Calculated properties

At the HSE06+rVV10 on r2SCAN+rVV10 geometries level, one Zn atom on a free-standing pristine MoS2 monolayer with the trigonal prismatic 1H structure (adsorbed state, 81-atom supercell of the sheet) shows a highest filled level relative to the vacuum (on the atom's side) of -5.92 eV and a lowest empty level relative to the vacuum (on the atom's side) of -4.25 eV.
According to r2SCAN+rVV10, one Ni atom on free-standing monolayer 1T-SnS2 with one S vacancy in the upper face (where it lands from above, in a periodic sheet of 47 atoms) has a highest filled level relative to the vacuum (on the atom's side) of -6.17 eV and a lowest empty level relative to the vacuum (on the atom's side) of -5.15 eV.
At the HSE06+rVV10 on r2SCAN+rVV10 geometries level, one Zn atom on free-standing monolayer 1H-WSe2 with one W vacancy (where it lands from above, in a periodic sheet of 80 atoms) shows a highest filled level relative to the vacuum (on the atom's side) of -5.39 eV and a lowest empty level relative to the vacuum (on the atom's side) of -4.75 eV.
According to HSE06+rVV10 on r2SCAN+rVV10 geometries, isolated Ni atom on substrate-free 1T-HfSe2 single layer with a cross-layer Se vacancy pair on nearest-neighbour top and bottom sites (adsorbed state, 46-atom supercell of the sheet) (remark: the spin state depends on the k-mesh) has a highest filled level relative to the vacuum (on the atom's side) of -5.00 eV and a lowest empty level relative to the vacuum (on the atom's side) of -4.71 eV.